First-principles data

hybrid DFT (HSE06) predicts that a stack of monoclinic ZrO2(010) between TiN(001) electrodes with 5.5 more O per nm² (interface ID: 1) (remark: one small model of the interface; this method failed its lab check) has a SBH for electrons at the metal/oxide contact of 1.68 eV.